Simulation summary

- SrPbTeO6 (P312): DFT (r2SCAN) r2SCAN-calculated ε_inf 3.63
- L12 Zr3Al: DFT (r2SCAN) clean-limit coherence length (r2SCAN) 582 nm, clean-limit London penetration depth (r2SCAN) 63 nm, λ × mean-squared phonon energy 146.2 meV², r2SCAN logarithmically averaged phonon energy ħω_log 16.6 meV
- ZnPt3O6 (Cmmm): DFT (r2SCAN) G-modulus 68 GPa, elastic modulus (E) 186 GPa
- V5C2 (C2/c), (20-1) surface: DFT (r2SCAN) work function 4.32 eV